Crystal  Symmetry  Functional  Result
orthorhombic RuIr₃  Pmmm, No. 47  WC  electronic density of states near the Fermi level (within about 0.2 eV) 0.953 states/eV per atom; average electron speed at the Fermi level 5.418 10⁵ m/s
tetragonal BaGaSi  P4/nmm, No. 129  PBEsol+D3(BJ)  calculated bandgap energy 0.00 eV